Calculated properties

An In atom (bonded to 5 O at 2.09 to 2.24 Å) in amorphous InGaZnO4 of low density (4.75 g/cm³) (defect-free, quenched sample 2) was studied in r²SCAN (remark: such values missed their lab check, which had only other elements; a learned potential made the glass), where its nuclear quadrupole interaction constant C_Q(¹¹⁵In) equals 71 MHz and its EFG asymmetry parameter η equals 0.65.